Computed values

| formula | case | method | remark | electric quadrupole coupling constant C_Q of the O-17 nucleus [MHz] |
|---|---|---|---|---|
| amorphous InGaZnO$_4$ | O atom (bonded to 3 In; 3.19 Å from the defect) at interstitial H (charge -1; as a hydroxyl; nearest metals Zn at 2.6 Å, Ga at 2.7 Å, In at 2.7 Å, Zn at 2.8 Å and Ga at 2.8 Å) | HSE06 on r2SCAN geometries | such values missed their lab check; a learned potential made the glass; metals trap two of the electrons, and in HSE06 such forms are almost never as stable as charge +1 | 5.69 |